Calculated properties

Q: What does PBEsol on HSE06 geometries give for the Ti<sub>Mg</sub>-F<sub>O</sub> associate in magnesium oxide (charge +1, spin 1, about C4v symmetry, nucleus: Ti with 5 O at 2.13 to 2.16 Å and 1 F at 2.24 Å, part of the defect and with the most spin) (remark: transition-metal guests' couplings missed their lab check; the orbital term is left out, and may be large)?
A: The A<sub>dip</sub>(⁴⁷Ti) (A∥ = A<sub>iso</sub> + 2A_dip) is -6.95 MHz.